Task: estimate the DFT (r2SCAN) result for a (100) slab of Hf2CuGa2 in #127 (12.7-Å-thick slab).
Answer: density of states within about 0.2 eV of the Fermi energy 0.422 states/eV per atom